Simulation summary

When orthorhombic Co2Ni3Pt3 (#71) is calculated with DFT (r2SCAN), the product of resistivity and electron mean free path along the least favourable axis is 10.4 ×10⁻¹⁶ Ω m² and the transport spin polarization P_t is 11 %.

When Pb2In3SbS8 (R3m) is calculated with r2SCAN+rVV10, the ΔE_hull is 84 meV/atom, the E_coh is 3.57 eV atom⁻¹, the volumetric mass density is 5.01 g/cm³ and the energy of formation including the spin-orbit interaction is -0.567 eV atom⁻¹.

We ran DFT (r2SCAN) on tetragonal Mg3Au2Ga (#123) and found that its R(450 nm) is 80 %, its R(550 nm) is 88 %, its R(633 nm) is 90 % and its R(650 nm) is 90 %.

We ran r2SCAN+rVV10 on tetragonal RbGa2Bi2 (#139) and found that its centre of gravity of the occupied Bi 6s states with respect to the Fermi energy is -10.95 eV, its bismuth 6p occupation number per atom is 3.5 and its centre of gravity of the occupied Bi 6p states with respect to the Fermi energy is -2.78 eV.